hybrid DFT (HSE06) predicts that an O vacancy holding one H (charge 0; as H on metal; the missing O was bonded to 1 In, 2 Ga and 1 Zn; nearest metals Ga at 1.8 Å, Ga at 2.2 Å, In at 2.4 Å, Zn at 2.9 Å and Ga at 3.6 Å) in amorphous In-Ga-Zn oxide (In:Ga:Zn = 2:3:1) (remark: not checked against measurements; a learned potential made the glass; a separate and much higher structure than the next lower charge's; it may ionize in a larger cell) has an energy relative to the mean of the two neighbouring charge states (positive if this form is never stable) of 3.29 eV.
hybrid DFT (HSE06) gives interstitial H (charge 0; as H on metal; nearest metals Zn at 1.7 Å, Zn at 1.7 Å, Zn at 3.3 Å, Ga at 3.4 Å and In at 3.5 Å) in amorphous indium gallium zinc oxide with an atomic ratio of In:Ga:Zn = 1:1:4 (remark: not checked against measurements; a learned potential made the glass; the structure isn't a minimum in HSE06) an energy relative to the mean of the two neighbouring charge states (positive if this form is never stable, counting only the hydride at -1) of 2.46 eV.
hybrid DFT (HSE06) gives an O vacancy (charge +1; the missing O was bonded to 1 Ga and 3 Zn; nearest metals Ga at 1.7 Å, Zn at 2.0 Å, Zn at 2.6 Å, Zn at 2.8 Å and Ga at 3.2 Å) in a-Ga-Zn-O (cation ratio Ga:Zn = 1:5) (remark: not checked against measurements; a learned potential made the glass) an energy relative to the mean of the two neighbouring charge states (positive if this form is never stable) of 0.70 eV.
hybrid DFT (HSE06) gives an O vacancy holding one H (charge 0; as H on metal; the missing O was bonded to 2 In and 2 Zn; nearest metals In at 1.9 Å, Zn at 2.2 Å, In at 2.3 Å, Zn at 2.3 Å and In at 3.3 Å) in amorphous In-Ga-Zn oxide (In:Ga:Zn = 4:2:3) (remark: not checked against measurements; a learned potential made the glass) an energy relative to the mean of the two neighbouring charge states (positive if this form is never stable) of 0.77 eV.
hybrid DFT (HSE06) predicts that an O vacancy holding one H (charge 0; as H on metal; the missing O was bonded to 2 In and 2 Zn; nearest metals Zn at 1.9 Å, In at 2.1 Å, In at 2.3 Å, Zn at 2.4 Å and Ga at 2.7 Å) in amorphous indium gallium zinc oxide with an atomic ratio of In:Ga:Zn = 2:1:2 (remark: not checked against measurements; a learned potential made the glass; it may ionize in a larger cell) has an energy relative to the mean of the two neighbouring charge states (positive if this form is never stable) of 2.71 eV.
hybrid DFT (HSE06) gives an O vacancy (charge +1; the missing O was bonded to 2 In and 2 Zn; nearest metals In at 1.8 Å, Zn at 1.8 Å, Zn at 2.4 Å, In at 2.4 Å and Zn at 3.7 Å) in amorphous indium gallium zinc oxide with an atomic ratio of In:Ga:Zn = 2:1:3 (remark: not checked against measurements; a learned potential made the glass; it may ionize in a larger cell) an energy relative to the mean of the two neighbouring charge states (positive if this form is never stable) of 0.82 eV.
hybrid DFT (HSE06) predicts that interstitial H (charge 0; as H on metal; nearest metals Ga at 1.9 Å, Ga at 2.5 Å, In at 2.7 Å, Ga at 2.7 Å and In at 2.7 Å) in a-In-Ga-O (cation ratio In:Ga = 1:1) (remark: not checked against measurements; a learned potential made the glass) has an energy relative to the mean of the two neighbouring charge states (positive if this form is never stable, counting only the hydride at -1) of 2.09 eV.
hybrid DFT (HSE06) predicts that interstitial H (charge 0; as H on metal; nearest metals Zn at 1.7 Å, Zn at 1.8 Å, In at 2.4 Å, Zn at 3.2 Å and In at 3.3 Å) in a-In-Zn-O (cation ratio In:Zn = 1:1) (remark: not checked against measurements; a learned potential made the glass; the structure isn't a minimum in HSE06) has an energy relative to the mean of the two neighbouring charge states (positive if this form is never stable, counting only the hydride at -1) of 2.52 eV.
hybrid DFT (HSE06) predicts that an O vacancy holding one H (charge 0; as H on metal; the missing O was bonded to 1 Ga and 3 Zn; nearest metals Zn at 1.7 Å, Zn at 2.0 Å, Zn at 2.1 Å, Ga at 2.2 Å and Zn at 3.3 Å) in a-Ga-Zn-O (cation ratio Ga:Zn = 1:2) (remark: not checked against measurements; a learned potential made the glass) has an energy relative to the mean of the two neighbouring charge states (positive if this form is never stable) of 0.90 eV.